Within HSEsol, VSn<sub>2</sub>PtSe<sub>8</sub> (vanadium tin platinum selenide) [#156] (-1.6% uniaxial strain along [0001]) is found to have a largest spin moment on one atom of 1.592 μB.

ordered Hf<sub>0.25</sub>Zr<sub>0.75</sub>P [#156] was studied in DFT (PBEsol), where its volume equals 18.0 Å³ per atom.